DFT results

At the r2SCAN+rVV10 level, tetragonal (P42/nmc) HfO2 with Ce on 6.25% of the cation sites (clamped to the polar phase's (001) plane at -3% biaxial strain, in its own lowest orientation, one quasi-random Hf30Ce2O64 cell) shows a mean Born effective charge of Ce of 5.37 e, a mean Born effective charge of Hf of 5.31 e and a mean Born effective charge of O of -2.66 e.
According to ωB97X-D3(BJ), the transition state of the gas-phase reaction CH3C(O)OH + Si(OH)(OSiH3)3 → H2O + Si(OSiH3)3(OC(O)(CH3)) (singlet path; second reactant: a molecular model of a lone silanol; surface modeled: silica) has a magnitude of the imaginary frequency of 70 cm-1 and a total Hirshfeld charge on the first reactant's atoms of 0.06 e.
According to PBEsol on HSE06 geometries, interstitial H in HfZrO4 (Pc) (polar orthorhombic phase, Hf and Zr in alternate (001) planes, charge 0, spin 1/2, about C1 symmetry, nucleus: O with 1 H at 1.01 Å, 2 Hf at 2.14 to 2.31 Å and 1 Zr at 2.27 Å, 3.39 Å from the atom with the most spin) (remark: this charge is never the stable one) has an isotropic ¹⁷O hyperfine coupling a of -75.5 MHz, an axial ¹⁷O hyperfine coupling b (A∥ = a + 2b) of -9.36 MHz, a quadrupole coupling eQVzz/h of ¹⁷O of -5.53 MHz and a net spin on the atom (in its Voronoi cell) of 0.060 electrons.
At the HSE06 ΔSCF on r2SCAN+rVV10 geometries level, a C atom (bonded to 3 H and O) of intact adsorbed MeOH on dried amorphous SiO2, with strained, exposed Si and 1.4 free OH per nm² (coverage 0.69 per nm²) (remark: not checked against measurements; one small patch, and a learned potential made the glass; the surface is metastable, as it has a lower form) shows a core-level C 1s binding-energy shift (relative to C bonded to 3 H and O in gaseous MeOH) of 1.31 eV.
At the harmonic transition-state theory on optB88-vdW//rev-vdW-DF2 level, the surface reaction C5H5* → cyclo[CCHCHCHCH]* + H* over Rh(111) (remark: the same calculation in rev-vdW-DF2 missed its lab check on barriers) shows a log10 of the forward rate constant in s⁻¹ (200 °C) of 2.3, a log10 of the forward rate constant in s⁻¹ (300 °C) of 4.2, a log10 of the forward rate constant in s⁻¹ (400 °C) of 5.6 and a log10 of the backward rate constant in s⁻¹ (300 °C, per site at unit coverages) of 9.4.
At the r2SCAN+rVV10 level, a single Au atom adsorbed on a suspended h-BN monolayer (remark: such values missed their lab check) shows a transition level above valence band (+1/0) of -0.20 eV, a transition level relative to the vacuum level (+1/0) of -6.25 eV, a transition level above valence band (0/-1) of 2.95 eV and a transition level relative to the vacuum level (0/-1) of -3.09 eV.
At the transition-state theory on ωB97M(2)//PBE0-D3(BJ) level, the gas-phase reaction Cd(NEtMe)2 → CdH(NEtMe) + MeN=CHMe (remark: not checked against measurements) shows a log10 of the high-pressure rate constant in s⁻¹ (200 °C) of -6.2, a log10 of the high-pressure rate constant in s⁻¹ (300 °C) of -2.8 and a log10 of the high-pressure rate constant in s⁻¹ (400 °C) of -0.4.
According to LDA, Mg and Sn co-doped wurtzite GaN (8.33% and 8.33% of cation sites, respectively) (zero stress, one Ga40Mg4Sn4N48 special quasirandom structure (SQS), single-domain) (remark: the same calculation in r2SCAN+rVV10 missed its lab check) has a piezoelectric constant d33 of 3.9 pm/V, a piezoelectric constant d31 of -2.0 pm/V, a piezoelectric constant d15 of -4.1 pm/V and a piezoelectric constant d33,f of a clamped film (along c) of 2.85 pm/V.
At the transition-state theory on ωB97M-V//PBE0-D3(BJ) level, the gas-phase reaction TeHCl → Te + HCl (remark: not checked against measurements; spin-contaminated; the products need a change of spin) shows a log10 of the high-pressure rate constant in s⁻¹ (200 °C) of -5.0, a log10 of the high-pressure rate constant in s⁻¹ (300 °C) of -1.8 and a log10 of the high-pressure rate constant in s⁻¹ (400 °C) of 0.4.
According to r2SCAN, the (O(i)–H(i)) defect complex in alpha-Al2O3 (R-3c) (charge -1, atom: O with 1 H at 0.99 Å, 3 Al at 1.88 to 1.92 Å and 3 O at 2.08 to 2.32 Å, 1.0 Å from the defect) has a Bader charge of O (ground state) of -1.57 e and a change in the Bader charge of O (from the perfect crystal) of 0.10 e.
According to rev-vdW-DF2//r2SCAN+rVV10, the reaction SiH2Cl* + H* → SiH2* + HCl(g) (elimination from an adsorbed fragment; the group's Cl leaves with the other site's H, and its Si atom bonds to that site) at two neighbouring atoms of a step's edge (C-SiH2Cl and C-H) on stepped 4H-SiC(0001) surface with bilayer steps, H-terminated except at the reaction site (A = 2.62 nm² per surface cell) (remark: not checked against measurements; a higher saddle may lie on the way; the reference surface relaxed to a lower form; the saddle covers only part of the step) has an activation barrier of 3.19 eV and a reverse barrier (from the adsorbed products) of 0.31 eV.
At the ωB97M-V/C-PCM//B3LYP-D4 level, the aqueous-phase reaction of HF, aided by H3O⁺, with the silicon nitride model compound Si(NHSiH3)3-NH2 to break the Si–N bond (explicit solvation by 3 extra waters, 1 molar etchant in preassociated form, associative channel) (remark: this method missed its lab check) shows a Gibbs energy of the product complex relative to the separated reactants (25 °C) of -116.1 kJ/mol.
At the r2SCAN level, Pb3InZr5 (P6_3/mcm) (r2SCAN-relaxed structure) shows a product ρλ of resistivity and mean free path (constant mean free path, along a) of 37.6 ×10⁻¹⁶ Ω m², a product ρλ of resistivity and mean free path (constant mean free path, along c) of 14.5 ×10⁻¹⁶ Ω m² and a product ρλ of resistivity and mean free path (constant mean free path, from the conductivity's mean over directions) of 24.6 ×10⁻¹⁶ Ω m².
At the PBEsol level, Ta3Co surface alloy on Ta(110), confined to the top layer (remark: the added element's arrangement is assumed) shows a d-band centre of top-layer Co relative to the Fermi level of -1.00 eV and a d-band centre of top-layer Ta relative to the Fermi level of 1.01 eV.
At the scalar-relativistic MP2 level, a neutral Al atom interacting with a neutral Ti atom in vacuum (lowest state found, referenced to the free atoms) (remark: not checked against measurements) shows an interaction energy (2 Å apart) of 0.851 eV and an interaction energy (2.2 Å apart) of -0.144 eV.
According to HSE06, an O vacancy near the interface of amorphous Al2O3 on amorphous InGaZnO4 (2.0 Å into the amorphous Al2O3 from interface 2, at a site bonded to 2 Al) (remark: one site in one model) has a net spin moment (charge state +2) of 0.00 μB and a shortest distance across the vacancy, Al-Al (charge state +2) of 5.33 Å.
According to ωB97X-D3(BJ), gaseous ZnCl(NEt2)⁻ (doublet, anion of: chloro(diethylamido)zinc) has a Hirshfeld charge on the Zn atom of 0.08 e, a Hirshfeld charge on the Cl atom of -0.51 e, a Hirshfeld charge on the diethylamido ligand of -0.57 e, a Hirshfeld spin population on the Zn atom of 0.76, a Hirshfeld spin population on the Cl atom of 0.08 and a Hirshfeld spin population on the diethylamido ligand of 0.15.
At the r2SCAN+rVV10 level, a C atom (in C5CrO5; bonded to O and Cr; one of 2 alike) of reacted Cr(CO)6 (split into C5CrO5 (on Al and Ru) and CO (on Al and Ru)) on bare RuAl(110) (coverage 1.00 per nm²) (remark: other products may be lower) shows a bond length C-O of 1.14 Å, a bond length C-Cr of 1.91 Å and a height above the adsorbate-free surface's top heavy atom of 3.2 Å.
At the r2SCAN level, an N dangling bond (backed by two Si) with S in place of the N near the interface of Si4O5N2 on Si(001) (3.7 Å into the amorphous Si4O5N2 from interface 2) (remark: one site in one model; not checked against measurements) shows a passivation reaction energy (negative if exothermic) exchanging atoms with orthorhombic S8 and N2 molecules (Fermi level at mid-gap of Si) of -1.10 eV.
At the PBE0-D3(BJ)//ωB97X-D3(BJ) level, the gas-phase dissociation AsCl2(OtBu) → AsCl2 + OtBu (remark: not checked against measurements) shows a bond dissociation energy at 0 K of 2.98 eV.
According to r2SCAN, the 14 non-hydroxyl O atoms (those within 4 Å of the defect) at interstitial H (charge +1; as a hydroxyl; nearest metals Ga at 2.4 Å, In at 2.5 Å, Ga at 2.5 Å, Zn at 2.6 Å and Ga at 2.9 Å) in amorphous In-Ga-Zn oxide (In:Ga:Zn = 2:2:1) (remark: not checked against measurements; a learned potential made the glass; without the cell's charged background, about 0.2 eV higher per unit of positive charge) has a mean initial-state O 1s binding-energy shift (relative to the same atoms without the defect) of 0.18 eV.
At the DLPNO-CCSD(T)/CBS//B3LYP-D4 plus ωB97M-V/SMD solvation with no outer waters level, the aqueous-phase conversion of [In(H2O)6]³⁺ to [In(C5H7O2)(H2O)4]²⁺ by uptake of C5H7O2⁻ and loss of 2 H2O (ligand, in any protonation state: acetylacetonate) (remark: the same calculation in ωB97M-V/SMD missed its lab check; the method's mean absolute error on like measurements is 9.5 log units; a structure keeps a stray imaginary mode) shows a log10 of the binding constant at 25 °C of 21.4.
At the r2SCAN+rVV10 level, germanium-doped ZrO2 in the polar Pca2_1 phase, Ge on 6.25% of cation sites ((111) film, biaxial strain ε = -1%, one quasi-random cation arrangement in a Zr30Ge2O64 cell) (remark: not checked against measurements) shows a lattice constant a of 5.283 Å, a lattice constant b of 5.017 Å and a lattice constant c of 5.047 Å.
At the RPBE//rev-vdW-DF2 level, bond cleavage in CH2CC* yielding CH2* and C2* on a hexagonal MoSi2(10-11) surface terminated by Si atoms (remark: not checked against measurements) shows a reaction energy (each species adsorbed separately) of 0.23 eV.
At the r2SCAN+rVV10 level, Mg and Hf co-doped wurtzite AlN (8.33% and 8.33% of cation sites, respectively) ((0001) film, biaxial strain ε = -1%, one quasi-random cation arrangement in an Al40Mg4Hf4N48 cell) (remark: not checked against measurements) shows a longitudinal sound speed along c at open circuit of 9.38 km/s.
At the r2SCAN level, Ag_Ta in a-Ta50C25N25 (averaged over sites) (remark: a learned potential made the glass) shows a Bader charge of Ag of -0.05 e, a Bader volume of Ag of 16.7 Å³, a magnetic moment of Ag of 0.0 μB and a distance from Ag to its nearest atom of 2.23 Å.
At the r2SCAN+rVV10 level, single Re atom on free-standing monolayer 1H-WSe2 with a single W vacancy (at its adsorption site for approach from above) shows a Bader charge of Re of 0.71 e, a Hirshfeld moment of Re of 0.43 μB, a net spin moment of 1 μB, a shortest Re-Se distance of 2.48 Å and a shortest Re-W distance of 3.17 Å.
According to ωB97M-V//r2SCAN+rVV10, the reaction O-H* + O-SiH2(NHtBu)* → (O)2SiH2* + tBuNH2 (later ligand exchange; following O-H* + SiH2(NHtBu)2 → O-SiH2(NHtBu)* + tBuNH2; the grafted Si is bonded to one O of the surface) on non-crystalline InGaZnO4 with 6.9 surface OH per nm² (A = 1.16 nm² per surface cell) (remark: not checked against measurements; one patch of a glass that a learned potential made) has a reaction energy (to the separated products, at the best site found) of 0.25 eV.
At the r2SCAN+rVV10 level, the band of the rock of SiH3 bonded to Ge (4 modes per cell) at the reacting site after the step Si2H6(g) → SiH3* + SiH3* (at the two atoms of one dimer (bare Ge and bare Ge)) on otherwise H-covered Si(001)-2×1 (2.4 nm² cell) (remark: the product may have lower forms) shows a harmonic wavenumber of the band's lowest mode of 502 cm-1 and a harmonic wavenumber of the band's highest mode of 515 cm-1.
According to HSE06, the (V(N)–B(Si)) defect complex in beta-Si3N4 (charge +1, spin 1/2, on the N site with 3 Si at a mean 1.73 Å, about Cs symmetry, nucleus: N with 3 Si at 1.70 to 1.76 Å, 1.7 Å from the atom with the most spin, mean of 2 alike) (remark: this charge is never the stable one) has a principal ¹⁴N hyperfine value (smallest in size) of 5.07 MHz, a principal ¹⁴N hyperfine value (middle in size) of 5.14 MHz, a principal ¹⁴N hyperfine value (largest in size) of 9.48 MHz and a core-polarization part of the isotropic ¹⁴N hyperfine coupling of -1.19 MHz.
According to ωB97X-D3(BJ), gaseous MoH(HCOO)Cp2 has a dipole moment of 4.09 D.
At the r2SCAN level, cubic SiC (3C, F-43m) with 3.12% of the carbon atoms replaced by antimony (1.5×10²¹ cm⁻³) (periodic dopants in the neutral charge state, lattice vectors of the r2SCAN-relaxed undoped host) (remark: not checked against measurements) shows a change from spin-orbit coupling in the Fermi level's depth in the band (undoped host with as many electrons in rigid bands) of 0.000 eV.